Simulation summary

PbRuTeO6 [P312, no. 149], biaxial ε∥ = -2%, (0001) plane / SevenNet-0 (machine-learned potential) / atomic volume 14.5 A^3/atom
Ga2BAlN3Sb [Pm] / r2SCAN / atomic volume 13.0 A^3/atom